First-principles data

- AuBe(001) slab in P2₁3, 7.0 Å film: r²SCAN+D3(BJ)-ATM surface energy 1.37 J/m2
- Sb2SeTe2 in Cm: PBE+D3(BJ) lattice constant a 19.89 Å, lattice constant b 4.186 Å, lattice constant c 7.224 Å, β of the conventional cell 96.83 °
- Mg₅ZnO₆ in C2/m, In on the Mg site (site 3 of 3), 1 in 10: PBEsol lattice constant a 15.81 Å, lattice constant b 3.039 Å, lattice constant c 5.252 Å, mean distance from the doped site to its 6 nearest neighbours 2.241 Å, change in volume per atom 5.613 %
- Ti2CN in R-3m, (10-10) surface, 5.2 Å film: r2SCAN (remark: doubtful: it includes the strain energy of another functional's geometry) surface energy 3.85 J/m2
- TiSSe, neutral antisite S on the Se sublattice in a sheet, 36-atom cell, from the pure elements: PBE defect formation energy -0.29 eV
- CdHgTe2 in Pmc21: r2SCAN volume 35.4 Å³/atom
- WV2MoO10 in P-4: PBEsol calculated band gap 0.00 eV
- half-Heusler MgNiBi(110) slab in F4̄3m, 8.9 Å film: PET-OMat-S (machine-learned potential) surface energy 0.79 J/m2